| Formula | Symmetry | Functional | Result |
|---|---|---|---|
| CaBiOsO6 | P-31c | r²SCAN | Fermi-level density of states 0.37 per eV per atom |
| Nb2CoB2 | Cmmm | r²SCAN | volume per atom 11.4 Å³ per atom |